DFT results

At the ωB97M-V/SMD//B3LYP-D4 level, the intermediate in the aqueous cleavage of the Si-Cl bond of SiCl(OH)2-Cl by water (3 further explicit waters, in pure water, associative path; at this point: adduct) shows a WBI(Si–Cl_leaving) of 0.78, an intrinsic atomic orbital (IAO) charge on the Si center of 1.63 e and a leaving-chlorine IAO charge of -0.41 e.

According to ωB97M-V/SMD//B3LYP-D4, the second transition state in the aqueous cleavage of the Si-Cl bond of SiCl2(OH)-Cl by HF (3 further explicit waters, etchant at 1 mol/L, associative path; at this point: Si-Cl breaks) has a WBI(Si–Cl_leaving) of 0.34, an intrinsic atomic orbital (IAO) charge on the Si center of 1.54 e and a leaving-chlorine IAO charge of -0.64 e.